PET-OMat-S (machine-learned potential) gives Al3V3N8 in P-6 a Voigt–Reuss–Hill shear modulus of 45.11 GPa, a Young's modulus E in the Hill approximation of 123.9 GPa, an elastic stiffness coefficient c11 of 219.3 GPa, an elastic stiffness coefficient c12 of 141.8 GPa, an elastic stiffness coefficient c13 of 114.4 GPa and an elastic stiffness coefficient c33 of 289.6 GPa.
GGA-PBEsol predicts that GaN (+0.75% biaxial strain in the (0001) plane) has an ε(0) of 10.6. In experiments on unstrained GaN (wurtzite, P63mc), the static permittivity is 9.
GGA-PBE predicts that Hg5ZnSSe5 in Pm has a theoretical density of 7.176 g cm⁻³, a mean NN distance of 2.613 Å, an a-axis length of 7.520 Å, a unit-cell parameter b of 4.315 Å, a lattice parameter c of 10.66 Å and an angle β between the conventional lattice vectors a and c of 90.15 °.
MACE-MPA-0 (machine-learned potential) gives Co3NiCu2 in Cm (+1% uniaxial strain along [010]) an energy relative to the unstrained structure of 0.803 meV atom⁻¹ and a σ (uniaxial, tension positive) of 2.241 GPa.
DFT-LDA gives GeSSe in P3m1 an atomic volume of 20.0 Å^3/atom.
DFT-LDA gives OsSe2 in Pnnm a computed smallest direct gap of 0.766 eV.
PET-OMat-S (machine-learned potential) predicts that HgCdSe2 in P3m1 has a bulk modulus K of 42 GPa.
GGA-PBE gives MnFe2 in Fmmm (-3% biaxial strain in the (001) plane) a near-Fermi-level density of states (DOS, window half-width ≈ 0.2 eV) of 1.083 states/eV per atom, an avg. Fermi velocity v_F of 3.186 10⁵ m/s, a spin polarization near the Fermi level of 43.95 %, a maximum local spin moment of 2.178 μB, an energy relative to the unstrained structure of 31.16 meV atom⁻¹ and a mean biaxial stress (tension positive) of -14.13 GPa.
DFT-LDA gives LiBr in I4/mmm a lowest optical-branch frequency at the BZ center (negative for an imaginary mode) of 65.47 cm-1.
GGA-PBEsol gives In2GaAlSb4 in P-4m2 (+1% uniaxial strain along [001]) an energy relative to the unstrained structure of 0.469 meV atom⁻¹ and a σ (uniaxial, tension positive) of 0.445 GPa.
MACE-MPA-0 (machine-learned potential) predicts that Eu2MgO3 in Immm has an atomic volume of 14.3 Å^3/atom.
optB88-vdW predicts that GeBiInSe4 in I-4m2 (remark: doubtful) has a near-Fermi-level density of states (DOS, window half-width ≈ 0.2 eV) of 0.155 states/eV per atom.
r²SCAN predicts that NbVN2 in Ama2 (remark: doubtful: it includes the strain energy of another functional's geometry) has an E − E(P-6m2 ordering) of -19.24 meV atom⁻¹.
GGA-PBEsol gives TiMo2SnSe8 in C2/m (-2% uniaxial strain along [001]) an atomic volume of 22.0 Å^3/atom.
HSE gives a freestanding sheet of NiO2 (remark: doubtful: the step to a band edge, which was taken from another method's bands, may not hold here) a computed bandgap of 2.93 eV.
r²SCAN gives SnSi2CGe2 in P3m1 (-2% uniaxial strain along [0001]) a ⟨ε_⊥⟩ of 0.370 %.
r²SCAN gives Re in P63/mmc an atomic volume of 14.7 Å^3/atom.
HSEsol gives MnS in P63/mmc (-3.6% uniaxial strain along [0001]) a maximum local spin moment of 4.251 μB. In experiments on unstrained MnS (α, Fm-3m), the ordered moment is 5 μB (for Mn, low temperature, neutron diffraction).
GGA-PBEsol predicts that CsScI4 in Cmmm (remark: doubtful) has a directionally averaged hole effective mass (harmonic mean) of 0.777 m0.
rev-vdW-DF2 gives SbVS4 in P-6m2 an atomic volume of 19.9 Å^3/atom.
PBE+D3(BJ) gives γ-InSe in R3m (+1.6% uniaxial strain along [11-20], other dimensions held) a mean NN distance of 2.665 Å, a shortest In–neighbor distance in the first coordination shell of 2.664 Å and a maximum first-shell In–neighbour separation r_max of 2.799 Å.
GFN1-xTB (tight binding) gives Ge3Si2C3 in Pm (+2.4% biaxial strain in the (100) plane, other dimensions held) a near-Fermi-level density of states (DOS, window half-width ≈ 0.2 eV) of 0.044 states/eV per atom, an energy relative to the unstrained structure of 14.07 meV atom⁻¹ and a mean biaxial stress (tension positive) of 6.032 GPa.
LDA+U predicts that Cd4MnS5 in R3m (-3% biaxial strain in the (0001) plane) has a maximum local spin moment of 4.446 μB.
GGA-PBE gives Al2O3 in R-3 a computed smallest direct gap of 5.790 eV. Measurements on Al2O3 (corundum, R-3c) find a band gap of 9.1 eV (300 K, normal-incidence specular reflectance).